compound; space group; theory; theoretical gap between occupied and unoccupied bands at the sampled k-points (may overestimate the band gap, reported as 0 below 0.1 eV) [eV]
B4 Lu4 Ni13; Cmmm; DFT-PBE; 0.00